Calculated properties

Crystal; Space group; Method; Refractive index (RI); Birefringence δ; expt.
BaAu2O4; I41/a, tetragonal; r²SCAN, of the electrons alone, at long wavelengths; 2.420; 0.354; -
K2Nb2Si3O12; P-6, hexagonal; r²SCAN, of the electrons alone, at long wavelengths; 1.674; 0.251; -
AgBiS2; R-3m, rhombohedral; r²SCAN, of the electrons alone; 3.826; 0.472; -
Lu6Be5F28; I-4m2, tetragonal; r²SCAN, of the electrons alone, at long wavelengths; 1.412; 0.021; -
Rb2PbGeBr6; Pc, monoclinic; r²SCAN, of the electrons alone, at long wavelengths; 1.954; 0.123; -
Sr4SnW2O12; R-3; r²SCAN, of the electrons alone, at long wavelengths; 2.042; 0.087; -
rock-salt CuCl; -; r²SCAN, of the electrons alone, at long wavelengths; 2.422; 0.000; CuCl (F-43m): refractive index 1.93 (at 589 nm, 298 K)
K2BaNb2O7; I4/mmm, tetragonal; r²SCAN, of the electrons alone, at long wavelengths; 2.070; 0.193; -
AlVO4; P3121, trigonal; r²SCAN, of the electrons alone, at long wavelengths; 1.710; 0.019; -
KLi6TaO6; R-3m, rhombohedral; r²SCAN, of the electrons alone, at long wavelengths; 1.786; 0.030; -
Sc(CN2)F; Pmmm, orthorhombic; r²SCAN, of the electrons alone, at long wavelengths; 1.901; 0.743; -
Li2TaSbO6; R3, rhombohedral; r²SCAN, of the electrons alone, at long wavelengths; 2.054; 0.043; -
AgPbMgF5; P-1, triclinic; r²SCAN, of the electrons alone, at long wavelengths; 1.753; 0.046; -
CsLuF4; Cmcm; r²SCAN, of the electrons alone, at long wavelengths; 1.440; 0.008; -
TlReO4; Cmc21, orthorhombic; r²SCAN, of the electrons alone, at long wavelengths; 1.819; 0.022; -
RbZr2F9; Pnma; r²SCAN, of the electrons alone, at long wavelengths; 1.648; 0.070; -
CsScF4; P4/mmm, tetragonal; r²SCAN, of the electrons alone, at long wavelengths; 1.495; 0.011; -
ErSc3O6; Cc; PBEsol, of the electrons alone, at long wavelengths; 2.122; 0.007; -
Cs2PoSeS; Cc, monoclinic; r²SCAN, of the electrons alone, at long wavelengths; 2.525; 1.103; -
NaBiP2Se6; P21, monoclinic; r²SCAN, of the electrons alone, at long wavelengths; 2.799; 0.260; -
K2Pt3O4; R-3m, rhombohedral; r²SCAN, of the electrons alone, at long wavelengths; 2.116; 0.682; -
KNaTiO3; I4mm; r²SCAN, of the electrons alone, at long wavelengths; 1.893; 0.295; -
NaLi2Br3; Cc, monoclinic; r²SCAN, of the electrons alone, at long wavelengths; 1.598; 0.022; -
KCd4P3; R-3m, rhombohedral; r²SCAN, of the electrons alone, at long wavelengths; 3.194; 0.732; -
Zr2N2S; P63/mmc; r²SCAN, of the electrons alone, at long wavelengths; 2.930; 0.013; -
matlockite PbClF; -; r²SCAN, of the electrons alone, at long wavelengths; 2.071; 0.128; refractive index 2.1 (matlockite, at 589 nm)
NaMgBO3; P213, cubic; r²SCAN, of the electrons alone, at long wavelengths; 1.535; 0.000; -
LiRaF3; P63/mmc, hexagonal; r²SCAN, of the electrons alone, at long wavelengths; 1.593; 0.004; -
CsTlSn2Te4; I222, orthorhombic; r²SCAN, of the electrons alone; 3.523; 1.032; -
InTiNbN4; Cmc21, orthorhombic; r²SCAN, of the electrons alone, at long wavelengths; 3.699; 0.536; -
Li2MgTiO4; I-4, tetragonal; r²SCAN, of the electrons alone, at long wavelengths; 1.757; 0.023; -
Cs2PdC2; P-3m1; r²SCAN, of the electrons alone; 2.192; 0.715; -